Computed values

Task: estimate the HSE06 result for Bi2MgTe5Tl2 [P3m1].
Answer: calculated electronic band gap 1.0 eV

Q: What does r2SCAN give for NiSc2 [I4/mcm]?
A: The calculated electronic band gap is 0.0 eV.
Measurements on NiSc2 (fcc, Fd-3m) find a band gap of 0 eV (a metal, no gap).

Q: What does HSE06 with spin-orbit coupling give for KNbS2 [P63/mmc]?
A: The calculated electronic band gap is 1.4 eV.

Q: What does DD-r²SCANH with spin-orbit coupling give for Na2Rb6S9Sb2 [P-3m1]?
A: The calculated electronic band gap is 3.5 eV.

Q: What does G0W0 with spin-orbit coupling give for CdMgP4Sn2 [I-42m]?
A: The calculated electronic band gap is 1.2 eV.

Task: estimate the HSE06 result for La2ZnO4 [I4/mmm].
Answer: calculated electronic band gap 2.1 eV

Task: estimate the HSE06 result for AsBa3K3P2 [P-62m].
Answer: calculated electronic band gap 1.2 eV

Q: What does DD-r²SCANH give for scandium oxide chloride [Pmmn]?
A: The calculated electronic band gap is 7.5 eV.